crystal, space group, system, method, remark, E_vac − EF [eV]
MgRhSi2(010), "Cmcm, #63", slab thickness = 17.9 Å, HSE, -, 3.54
B2 ScZn(110), "Pm-3m, #221", slab thickness = 7.0 Å, r2SCAN+D3(BJ)-ATM, -, 4.01
Fe2Ga2S5, "P63/mmc, #194", "ultrathin sheet, 2L", rVV10, not the ground state, 4.60
AgScSn(10-10), "P63mc, #186", slab thickness = 7.9 Å, GGA-PBEsol, -, 4.58